Calculated properties

At the r²SCAN level, the (100) surface of orthorhombic Y2W3O12 (Pbcn) (ending in O over O and WO) shows an outer atoms move out from slab middle (O) of -0.16 Å.